First-principles data

r2SCAN meta-GGA gives Pt3 Ru3 V2 (Pmmm, #47) a real relative permittivity (n² − k²) at 633 nm of -5.2 and an imaginary permittivity ε″ at 633 nm of 51.

r2SCAN meta-GGA gives Ta3Sb (P4/mmm) a real relative permittivity (n² − k²) at 633 nm of 2.8 and an imaginary permittivity ε″ at 633 nm of 25.

r2SCAN meta-GGA gives Ge2 Ir1 Rh1 Y1 (I-4m2, #119) a real relative permittivity (n² − k²) at 633 nm of 2.0 and an imaginary permittivity ε″ at 633 nm of 16.

r2SCAN meta-GGA gives Ge1 La1 Ni2 P1 (I4mm, #107) a real relative permittivity (n² − k²) at 633 nm of 1.2 and an imaginary permittivity ε″ at 633 nm of 15.

r2SCAN meta-GGA gives Ge2 La5 Pd1 (Pbam, #55) a real relative permittivity (n² − k²) at 633 nm of -0.49 and an imaginary permittivity ε″ at 633 nm of 17.

r2SCAN meta-GGA predicts that Al3 Pd4 Sc2 (Cmce, #64) has a real relative permittivity (n² − k²) at 633 nm of -4.3 and an imaginary permittivity ε″ at 633 nm of 15.

r2SCAN meta-GGA predicts that MgPd2In (P4/mmm) has a real relative permittivity (n² − k²) at 633 nm of -7.2 and an imaginary permittivity ε″ at 633 nm of 4.9.

r2SCAN meta-GGA gives Ga1 Rh1 Ti1 (P-62m, #189) a real relative permittivity (n² − k²) at 633 nm of 13 and an imaginary permittivity ε″ at 633 nm of 29.

r2SCAN meta-GGA predicts that Ba4AgAu3 (Pmm2) has a real relative permittivity (n² − k²) at 633 nm of -3.9 and an imaginary permittivity ε″ at 633 nm of 6.8.

r2SCAN+U predicts that Nb2 O7 U1 (Cmcm, #63) has a real relative permittivity (n² − k²) at 633 nm of 6.0 and an imaginary permittivity ε″ at 633 nm of 0.76.

r2SCAN+rVV10 gives Al1 Ba2 (I4/mmm, #139) a real relative permittivity (n² − k²) at 633 nm of -3.7 and an imaginary permittivity ε″ at 633 nm of 12.

r2SCAN meta-GGA gives CaScAuZn (P4mm) a real relative permittivity (n² − k²) at 633 nm of -5.3 and an imaginary permittivity ε″ at 633 nm of 9.8.

r2SCAN meta-GGA predicts that Co1 Ge1 Ni1 Ti1 (F-43m, #216) has a real relative permittivity (n² − k²) at 633 nm of 8.4 and an imaginary permittivity ε″ at 633 nm of 12.

r2SCAN meta-GGA predicts that Ta1 Zn8 (I4/mmm, #139) has a real relative permittivity (n² − k²) at 633 nm of 1.5 and an imaginary permittivity ε″ at 633 nm of 31.

r2SCAN meta-GGA predicts that Co1 Ni1 Pt1 V1 (Pmmm, #47) has a real relative permittivity (n² − k²) at 633 nm of -3.6 and an imaginary permittivity ε″ at 633 nm of 56.

r2SCAN meta-GGA predicts that NiB4 (Cm) has a real relative permittivity (n² − k²) at 633 nm of 6.0 and an imaginary permittivity ε″ at 633 nm of 10.